Calculated properties

r²SCAN+rVV10 run on Cu2Ga2Te3S (space group C2, #5), (20-1) face finished: γ_surf = 0.6 J m-2
r2SCAN run on Ni3RhSi8 (space group Pm-3m, #221), (111) face, spin polarization neglected finished: γ_surf = 1.2 J m-2
r2SCAN run on Mg3In (space group R-3m, #166), (10-14) face finished: γ_surf = 0.7 J m-2
r²SCAN+U run on spinel nickel germanate, (100) face, a different cut (remark: may be polar) finished: γ_surf = 1.7 J m-2
r2SCAN run on ordered Sn0.5Ge0.5S (space group Pmc2_1, #26), (010) face finished: γ_surf = 0.2 J m-2
r2SCAN run on Sc5Se3 (space group Pnma, #62), (110) face finished: γ_surf = 0.9 J m-2
r2SCAN run on Sc2RuZn3 (space group R-3m, #166), (01-12) face finished: γ_surf = 1.6 J m-2
r2SCAN run on alpha-yttrium pyrosilicate (space group P-1, #2), (001) face finished: γ_surf = 0.9 J m-2
r2SCAN run on Sc2(SeO3)3 (space group P63/m), (10-11) surface finished: γ_surf = 0.4 J m-2
r2SCAN run on HfTaPd6 (space group P4/mmm, #123), (113) face finished: γ_surf = 2.0 J m-2
r2SCAN run on Rh3Si7 (space group Im-3m, #229), (110) face finished: γ_surf = 1.4 J m-2
r2SCAN run on Ba7CaW8N24 (space group P1, #1), (-111) face (remark: may be polar) finished: γ_surf = 0.6 J m-2
r2SCAN run on PrPt5 (space group P6/mmm, #191), (11-21) face finished: γ_surf = 1.7 J m-2
r2SCAN run on Pd4AuB (space group C2/m, #12), (31-2) face finished: γ_surf = 1.4 J m-2
r2SCAN run on iron mononitride (FeN) (space group F-43m, #216), (110) face finished: γ_surf = 1.7 J m-2
r2SCAN run on Sc4GaTe3 (space group P2/c), (010) surface finished: γ_surf = 0.7 J m-2
RPBE run on PtBiSb (space group P2_13, #198), (100) face finished: γ_surf = 0.4 J m-2
r2SCAN run on Heusler Co2FeGe (space group Fm-3m), (111) surface finished: γ_surf = 2.4 J m-2
r²SCAN+U run on Y16Mo15SbO48 (space group P-1, #2), (011) face (remark: may be polar) finished: γ_surf = 1.7 J m-2
r2SCAN run on orthorhombic gadolinium orthoferrite, (120) face finished: γ_surf = 1.4 J m-2
r2SCAN run on BaGdO3 (space group R-3c, #167), (01-12) face finished: γ_surf = 0.6 J m-2
r2SCAN run on GaAl2N3 (space group Cmc2_1, #36), (310) face finished: γ_surf = 2.2 J m-2
r²SCAN+rVV10 run on MgHgSn2P4 (space group I-4, #82), (103) face (remark: may be polar) finished: γ_surf = 0.8 J m-2
r2SCAN run on ScP5 (space group P21/m), (100) surface (remark: may be polar) finished: γ_surf = 1.1 J m-2
r2SCAN run on Pd2ZrGa (space group Fm-3m), (110) surface finished: γ_surf = 1.4 J m-2
PBEsol run on Heusler Ni2ZrGa (space group Fm-3m), (111) surface, no spin finished: γ_surf = 2.1 J m-2
r2SCAN run on W7Mo24Ge (space group Fm-3m), (210) surface finished: γ_surf = 3.4 J m-2
r²SCAN+rVV10 run on Ba2YGaTe5 (space group Cmc2_1, #36), (010) face finished: γ_surf = 0.5 J m-2
r2SCAN run on Sc2Zr3Ge4 (space group P4_12_12, #92), (101) face finished: γ_surf = 1.5 J m-2
r²SCAN+rVV10 run on Rb3GeTe3 (space group C2/c), (001) surface finished: γ_surf = 0.4 J m-2
PBEsol run on SrRu2Sb2 (space group I4/mmm, #139), (105) face finished: γ_surf = 1.0 J m-2
r2SCAN run on BaPt2SnSb (space group P2_1/m, #11), (013) face finished: γ_surf = 0.7 J m-2